[r2SCAN meta-GGA] ZnSc4Hf(AsO4)6 (Imm2), (010)-oriented surface: ionization energy = 7.73 eV
[r2SCAN meta-GGA] Fe2AlSi (Fm-3m) (remark: the magnetic order is undecided): magnetization M = 0.09 μB per atom
[r2SCAN+rVV10] Si2As2O7 (P-1): volume per atom = 16.0 Å^3/atom
[a learned potential, on slabs that it relaxed and DFT didn't] Sr7Ru2O12 (Pbam), face: (2 0 3): area-weighted surface energy of the Wulff shape (MLIP-relaxed slabs, no DFT relaxation) = 1.02 J m-2, fractional contribution of the dominant facet family to the Wulff surface area, using MLFF-relaxed rather than DFT-relaxed slabs = 48 %, flatness of the Wulff polyhedron based on surface slabs relaxed only with a machine-learned force field = 1.11, elongation of the equilibrium crystal shape from slabs relaxed with a machine-learned potential rather than DFT = 1.12, equilibrium morphology sphericity (slabs optimised by ML potential, not by DFT) = 0.90, area fraction of {203} facets in the Wulff shape (MLIP-relaxed slabs, no DFT relaxation) = 48 %
[r2SCAN meta-GGA] La11CuNb4O28 (P1): E_form = -3.36 eV per atom
[r2SCAN+rVV10] YSi3 (R-3m): E_form = -0.36 eV per atom
[r2SCAN meta-GGA] Ba10As2Se7 (P21/c), (12-1)-oriented surface (remark: may be polar): specific surface energy = 0.52 J m-2
[an optimally tuned hybrid with spin-orbit coupling] LiTlCuInS4 (I-4): calculated E_g = 1.37 eV
[r2SCAN+rVV10] KLa4Ti12Bi18 (Fmm2) (remark: the magnetic order is undecided): magnetization M = 0.03 μB per atom
[r2SCAN meta-GGA] Fe5AlB4 (Pmmm), (101)-oriented surface: specific surface energy = 2.39 J m-2
[optB86b-vdW] Ti2NbAu2 (I4/mmm) (remark: with spin-orbit coupling): decomposition energy ΔE_d (compound minus competing phases) = 48 meV per atom
[r2SCANh] CaNi3O7 (R-3): magnetization M = 0.00 μB per atom
[r2SCAN meta-GGA] Li3Pd (Fm-3m): theoretical density = 3.65 g/cm^3, decomposition energy ΔE_d (compound minus competing phases) = 6 meV per atom, cohesive energy E_c = 2.47 eV per atom, DOS(E_F) = 0.25 per eV per atom
[r2SCAN meta-GGA] Lu14Si14O47 (C2/m): theoretical density = 6.24 g/cm^3, decomposition energy ΔE_d (compound minus competing phases) = 24 meV per atom, cohesive energy E_c = 6.85 eV per atom
[r2SCAN meta-GGA] CuHf2N3 (R-3m): E_form = -1.43 eV per atom
[r2SCAN meta-GGA] LaSnGe (Cmcm), (010)-oriented surface: specific surface energy = 0.92 J m-2